Simulation summary

low-density amorphous InGaZnO<sub>4</sub> (4.75 g/cm³), O atom (bonded to 1 In and 2 Ga; 3.37 Å from the defect) at interstitial H (charge +1; as a hydroxyl; nearest metals Ga at 2.5 Å, Ga at 2.5 Å, Zn at 2.6 Å, In at 2.9 Å and In at 3.2 Å)
functional: r2SCAN meta-GGA
remark: not checked against measurements; a learned potential made the glass; the structure isn't a minimum in HSE06; without the cell's charged background, about 0.2 eV higher per unit of positive charge; with the core hole its sign may differ
initial-state O 1s binding-energy shift (relative to its element's mean in the defect-free film): 0.27 eV
initial-state O 1s binding-energy shift (relative to the same atom without the defect): 0.08 eV